[HSE06@PBE] zinc-blende ZnS (space group F-43m), +1.2% biaxial strain in the (001) plane: calculated smallest valence-to-conduction band gap at the same k-point = 3.306 eV [experimental value: unstrained ZnS (zincblende, F-43m): band gap 3.68 eV (300 K)]